RuIr2NbO8 in Cmm2, +0.8% [001] uniaxial strain by vdW-DF-cx => magnetic moment per atom 0.00 μB per atom
Ba2RuPbO6 in P4/mmm, +2.4% [100] uniaxial strain by PBE => magnetic moment per atom 0.28 μB per atom
CuZnCrF6 in P-31c by PBE+U => magnetic moment per atom 0.33 μB per atom
Pt5Ni3 in Cmm2, (100)-plane biaxial strain: -1% by LDA => magnetic moment per atom 0.37 μB per atom
L12 PtNi3, constrained to the PtCu3 lattice by PW91 => magnetic moment per atom 0.60 μB per atom [experimental value: unstrained PtNi3 (Cu3Au type, Pm-3m): saturation moment per atom = 0.415 μB (0 K, ordered state)]
InTiF4 in P-43m by PBEsol => magnetic moment per atom 0.17 μB per atom
AgCrO2 in C2/m, (010)-plane biaxial strain: +1.5% by r2SCAN => magnetic moment per atom 0.00 μB per atom
Sr2MnCu2O5 in Cmmm by r2SCAN => magnetic moment per atom 0.00 μB per atom